{"compound": "rhombohedral Ti6Rh3Pd4GeAs6", "space_group": "No. 146", "method": "DFT (r2SCAN)", "shear modulus [GPa]": 36, "Young's modulus [GPa]": 101}